Computed values

[r2SCAN] ZnSeO4 (space group I-4): maximum zone-center phonon frequency without the nonanalytic correction = 866 1/cm, wavenumber of the most intense Raman band = 866 1/cm, Raman efficiency of the most intense line above 50 cm⁻¹ = 251.8 10⁻⁹ per cm and steradian, total Raman scattering efficiency above 50 cm⁻¹ (excluding LO modes) = 438.5 10⁻⁹ per cm and steradian, area fraction of the most intense Raman band among all bands above 50 cm⁻¹ (excluding longitudinal modes) = 57 %
[RPBE] tetragonal LiYSb2(102) surface (space group P4/nmm, tetragonal): ΔE_O (RPBE) = -0.84 eV
[PBEsol] Sr6PdCd2 (space group P-62m), wavelength: 633, thickness: 10: C* value in CIELAB colour space = 13, total solar absorptance of a smooth, flat surface = 35 %, T_vis (daylight, 10 nm thick film) = 51 %, spectral width of the hyperbolic region = 0.00 eV, polarization contrast in reflectance at 633 nm = 1 points, average C_abs/V of a small sphere in water (λ = 400–700 nm) = 48.3 μm² per μm³
[r2SCAN] orthorhombic SnF2: E_form = -2.40 eV atom⁻¹ [experiment: SnF2 (C2/c): formation enthalpy = -648.5 kJ/mol (298.15 K)]